Calculated properties

Compound, Symmetry, Functional, G [GPa], Young's modulus (Y) [GPa]
Cs₂MoO₃, #63, r2SCAN+U, 22, 57